Calculated properties

## first transition state in the aqueous oxidation of the Si-H bond of Si(OSiH3)3-H (a cluster model of silicon's native oxide) by ClO⁻, 3 further explicit waters, etchant at 1 mol/L, multistep oxidation; at this point: Si-O forms
B3LYP-D4/C-PCM results
Si-H distance (bond to the leaving group): 1.460 Å
magnitude of the imaginary frequency: 50 cm-1
Si-O distance (forming bond): 2.429 Å
angle between the forming bond and the bond to the leaving group: 75 degrees

## intermediate in the gas-phase oxidative addition of SiH4 to CuCl to give CuH(SiH3)Cl, singlet spin state, old bonds retained alongside the new
ωB97X-D3(BJ) results
Si-H distance (bond that the reaction breaks): 1.57 Å
Si-H Mayer bond order (bond that the reaction breaks): 0.59
Cu-Si distance (bond that the reaction forms): 2.45 Å
Cu-Si Mayer bond order (bond that the reaction forms): 0.43
Cu-H distance (bond that the reaction forms): 1.60 Å
Cu-H Mayer bond order (bond that the reaction forms): 0.38

## first transition state in the aqueous cleavage of the Si-H bond of SiH(GeH3)2-H (a cluster model of SiGe) by F⁻, 3 further explicit waters, etchant at 1 mol/L, associative path; at this point: Si-F forms
B3LYP-D4/C-PCM results
Si-H distance (bond to the leaving group): 1.484 Å
magnitude of the imaginary frequency: 92 cm-1
Si-F distance (forming bond): 2.126 Å
angle between the forming bond and the bond to the leaving group: 82 degrees

## second transition state in the aqueous cleavage of the Si-H bond of Si(SiH3)(PH2)(OH)-H (a cluster model of silicon with phosphorus) by water, 3 further explicit waters, in pure water, associative path; at this point: Si-H breaks and H transfer
B3LYP-D4/C-PCM results
Si-H distance (bond to the leaving group): 1.796 Å
magnitude of the imaginary frequency: 913 cm-1

## intermediate in the aqueous oxidation of the Si-H bond of Si(GeH3)3-H (a cluster model of SiGe) by H2O2, 3 further explicit waters, etchant at 1 mol/L, multistep oxidation; at this point: adduct
B3LYP-D4/C-PCM results
Si-H distance (bond to the leaving group): 1.495 Å
Si-O distance (new bond): 1.961 Å
angle between the new bond and the bond to the leaving group: 86 degrees

## gaseous SiHFBrI⁺, doublet, cation of: bromofluoroiodosilane
ωB97X-D3(BJ) results
Si-H distance: 1.459 Å
Si-F distance: 1.561 Å
Si-Br distance: 2.189 Å
Si-I distance: 2.462 Å
Br-Si-F angle: 114 degrees
Br-Si-H angle: 117 degrees

## gas-phase oxidative addition Rh(EtCp)(CO) + SiH4 → RhH(EtCp)(SiH3)(CO)
ωB97X-D3(BJ) results
Si-H distance (broken bond, in the product): 2.34 Å
Si-H Mayer bond order (broken bond, in the product): 0.12
Rh-Si distance (new bond in the product): 2.31 Å
Rh-Si Mayer bond order (new bond in the product): 0.88
Rh-H distance (new bond in the product): 1.56 Å
Rh-H Mayer bond order (new bond in the product): 0.80

## first transition state in the aqueous cleavage of the Si-H bond of Si(GeH3)(OH)2-H (a cluster model of SiGe) by water, 3 further explicit waters, in pure water, associative path; at this point: Si-O forms and 2 H transfers
B3LYP-D4/C-PCM results
Si-H distance (bond to the leaving group): 1.495 Å
magnitude of the imaginary frequency: 666 cm-1
Si-O distance (forming bond): 1.799 Å
angle between the forming bond and the bond to the leaving group: 91 degrees

## gaseous SiH3(OEt)⁺, doublet, cation of: ethoxysilane
ωB97X-D3(BJ) results
Si-H distance (center to ligand): 1.470 Å
Si-O distance: 1.774 Å
H-Si-H angle: 116 degrees
smallest H-Si-O angle: 101 degrees
largest H-Si-O angle: 105 degrees

## gas-phase oxidative-addition pathway from Ru(CO)3 + SiH2Cl2 to RuH(SiHCl2)(CO)3
ωB97X-D3(BJ) results
Si-H distance (broken bond, in the product): 2.72 Å
Si-H Mayer bond order (broken bond, in the product): 0.00
Ru-Si distance (new bond in the product): 2.27 Å
Ru-Si Mayer bond order (new bond in the product): 1.06
Ru-H distance (new bond in the product): 1.64 Å
Ru-H Mayer bond order (new bond in the product): 0.81

## transition state in the aqueous cleavage of the Si-H bond of SiH-H on an edge of a ten-atom cage cut from silicon and capped with H, as on a (100) face (a cluster model of silicon) by water, 3 further explicit waters, in pure water, direct path with no adduct; at this point: Si-O forms, Si-H breaks and 4 H transfers
B3LYP-D4/C-PCM results
Si-H distance (bond to the leaving group): 1.701 Å
magnitude of the imaginary frequency: 712 cm-1
Si-O distance (forming bond): 1.727 Å
angle between the forming bond and the bond to the leaving group: 82 degrees

## gaseous SiH3(vinyl), name: vinylsilane
ωB97X-D3(BJ) results
Si-H distance (center to ligand): 1.485 Å
Si-C distance (center to ligand): 1.862 Å
smallest C-Si-H angle: 109 degrees
largest C-Si-H angle: 111 degrees
smallest H-Si-H angle: 108 degrees
largest H-Si-H angle: 109 degrees